Li2BaAs2 (space group No. 139) by DFT (r2SCAN) -> formation energy -1.0 eV per atom
BeZn3Se4 (space group R3m), (11-20) surface, 9.7 Å film by vdW-DF3-opt1 -> electron affinity 4.0 eV
BaY2NiO5(100) slab (space group No. 71), 3.7 Å film by DFT (r2SCAN) (remark: not the ground state) -> surface energy 1.1 J/m²
Y5SiTe5 (space group C2/m) by hybrid DFT (HSE06) -> calculated band gap 0.0 eV
Au12AgZn3 (space group No. 123), neutral Au vacancy (V_Au) (site 4 of 5), 32-atom cell by HSE12s -> density of states within about 0.4 eV of the Fermi level 0.232 states/eV per atom
Pb4SSe3 (space group No. 44), Sb substituting for Pb (Sb_Pb) (site 2 of 3), 1 in 16 by hybrid DFT (HSE06) (remark: doubtful: it includes the strain energy of another functional's geometry) -> substitution energy 1.7 eV
HfTiMoCu (space group No. 99), neutral Mo-on-Hf antisite defect (Mo_Hf), 32-atom cell, from the pure elements by optB88-vdW (remark: doubtful: it includes the strain energy of another functional's geometry) -> formation energy 0.8 eV
Hf6In2N (space group No. 225), neutral Hf vacancy (V_Hf), 36-atom cell, from the pure elements by hybrid DFT (HSE06) (remark: doubtful: it includes the strain energy of another functional's geometry) -> formation energy 2.1 eV
Ga2BiSbS4 (space group No. 10) by DFT (LDA) (remark: doubtful: it includes the strain energy of another functional's geometry) -> energy of mixing from GaBiS2 and GaSbS2 in the R-3m structure 0.559 meV/atom
SrSiAs2 (space group I-42d) by r²SCAN-L -> formation energy -0.7 eV per atom
Y2ScIn2(100) slab (space group No. 127), 15.6 Å film by DFT (LDA) -> density of states within about 0.2 eV of the Fermi level 1.182 states/eV per atom
K2Pd2CoS4(110) slab (space group No. 69), 5.3 Å film by hybrid DFT (HSE06) -> net magnetic moment 0.3 μB per atom
HfNiGe(010) slab (space group No. 62), 3.8 Å film by DFT (PBEsol) -> density of states within about 0.2 eV of the Fermi level 0.634 states/eV per atom
Bi4V2O11 (space group No. 2), neutral vanadium-on-Bi antisite defect (site 2 of 2), 34-atom cell by DFT (r2SCAN) (remark: doubtful) -> calculated widest gap near the Fermi level 1.244 eV
Ni2AgCu3 (space group No. 123) by PBEsol+DMFT -> largest lasting moment of a d shell in the paramagnet 0.247 μB, largest instantaneous moment of a d shell 0.983 μB, mass enhancement of the quasiparticles 1.798
PdAu3Al (space group No. 12), neutral Pd vacancy (V_Pd), 30-atom cell by DFT (LDA) -> density of states within about 0.4 eV of the Fermi level 0.314 states/eV per atom
Sr4Nb3SbO14 (space group No. 8) by SOGGA11 (remark: doubtful: it includes the strain energy of another functional's geometry) -> formation energy -2.4 eV per atom
VMoSi (space group P-62m) by hybrid DFT (HSE06) -> calculated band gap 0.0 eV
Au3Ag8(100) slab (space group No. 12), 4.4 Å film by DFT (r2SCAN) -> work function 4.5 eV
MgHf4Zn5(110) slab (space group No. 123), 4.6 Å film by optPBE-vdW -> density of states within about 0.2 eV of the Fermi level 0.930 states/eV per atom
Cd3ZnSe3Te (space group No. 6), neutral Zn-on-Cd antisite defect (Zn_Cd) (site 1 of 3), 32-atom cell by DFT (r2SCAN) -> calculated widest gap near the Fermi level 1.106 eV, calculated gap between filled and empty levels 1.106 eV
ε-W2C, Mo substituting for W (Mo_W), 1 in 18 by DFT (r2SCAN) -> lattice constant a 5.224 Å, lattice constant c 4.747 Å, mean distance from the doped site to its 3 nearest neighbours 2.116 Å, change in volume per atom -0.011 %
SrPdRhGe2 (space group No. 129), neutral Sr vacancy (V_Sr), 30-atom cell by vdW-DF3-opt2 -> density of states within about 0.4 eV of the Fermi level 0.467 states/eV per atom
FeSn2 (space group No. 69), Ca substituting for Sn (Ca_Sn) (site 1 of 2), 1 in 24 by DFT (r2SCAN) -> lattice constant a 5.329 Å, lattice constant b 9.293 Å, lattice constant c 9.434 Å, mean distance from the doped site to its 15 nearest neighbours 3.246 Å, change in volume per atom 1.199 %
MgY3Pd4 (space group No. 123), neutral B at an interstitial site (B_i), 32-atom cell, from the pure elements by DFT (PBEsol) -> formation energy 1.2 eV
Sn5Ge5Si6 (space group No. 156), neutral Sn self-interstitial (Sn_i), 48-atom cell, from the pure elements by DFT (r2SCAN) -> formation energy 2.6 eV
Mo2S3Te (space group No. 26), neutral S vacancy (V_S) (site 3 of 3), 24-atom cell, from the pure elements by r²SCAN+rVV10 -> formation energy 3.4 eV
ZnInF6 (space group R-3) by DFT (r2SCAN) -> formation energy -2.3 eV per atom
delta-Mn2GeO4(010) slab, 9.3 Å film by r²SCAN+rVV10 (remark: not the ground state) -> ionization potential 4.2 eV
Sc6GeTe5 (space group No. 12) by DFT (PBEsol) -> bulk modulus 69 GPa
Sr3TaTi2O9 (space group No. 164), neutral Ta-on-Sr antisite defect (Ta_Sr) (site 1 of 2), 45-atom cell by DFT (r2SCAN) -> mean outward shift of the defect site's first shell of neighbours 0.004 Å, largest shift of a host atom 0.312 Å
FeCo2Pt5Ni2 (space group No. 10) by DFT (PBEsol) -> calculated band gap 0.0 eV